First-principles data

Calculations on a Sc atom occupying a Ga lattice site paired with a vacancy on the N sublattice in GaN (charge -1, spin 1, about Cs symmetry, nucleus: Ga with 4 N at 1.94 to 1.95 Å, 5.08 Å from the atom with the most spin) with DFT-HSE06 (remark: the ground state is unsure; the sign means little, as η is near 1) yield a ⁶⁹Ga nuclear quadrupole coupling eQV_zz/h of -1.90 MHz and a ηQ of 0.95. With DFT-HSE06, we obtain for a Pb atom occupying a Ga lattice site in β-Ga2O3 (charge 0, spin 1/2, on the Ga site with 6 O at a mean 2.00 Å, about Cs symmetry, nucleus: Ga with 6 O at 1.92 to 2.10 Å, 5.49 Å from the atom with the most spin, mean of 2 alike) (remark: this charge is never the stable one) a ⁶⁹Ga nuclear quadrupole coupling eQV_zz/h of 12.9 MHz, a ηQ of 0.18, a spin-up minus spin-down electron count in the atom's Voronoi cell of 0.001 electrons and a Ns↑ − Ns↓ in the atom's PAW sphere of 0.001 electrons.